At the r2SCAN+rVV10 level, zinc blende Zn0.67Mg0.33O:Se with Se on 8.33% of anion sites (no applied stress, one SQS realization with cell contents Zn32Mg16O44Se4) shows an average QTAIM atomic charge of Zn of 1.21 e, an average QTAIM atomic charge of Mg of 1.73 e, an average QTAIM atomic charge of O of -1.43 e and an average QTAIM atomic charge of Se of -0.89 e.
According to r2SCAN+rVV10, rs-Zn0.67Mg0.33O with 4.17% Sn and 4.17% charge-compensating vacancies on the cation sites (no applied stress, one SQS realization with cell contents Zn28Mg16Sn2O48) has an average QTAIM atomic charge of Zn of 1.32 e, an average QTAIM atomic charge of Mg of 1.75 e, an average QTAIM atomic charge of Sn of 2.51 e and an average QTAIM atomic charge of O of -1.46 e.
At the r2SCAN+rVV10 level, wurtzite Zn0.67Mg0.33O with La on 4.17% of the cation sites and compensating vacancies on 2.08% of the cation sites (stress-free, one quasi-random Zn29Mg16La2O48 cell) shows an average QTAIM atomic charge of Zn of 1.27 e, an average QTAIM atomic charge of Mg of 1.74 e, an average QTAIM atomic charge of La of 2.07 e and an average QTAIM atomic charge of O of -1.43 e.
According to r2SCAN+rVV10, ZB ZnO containing 8.33% manganese (cation basis) (no applied stress, one SQS realization with cell contents Zn44Mn4O48) has an average QTAIM atomic charge of Zn of 1.28 e, an average QTAIM atomic charge of Mn of 1.44 e and an average QTAIM atomic charge of O of -1.29 e.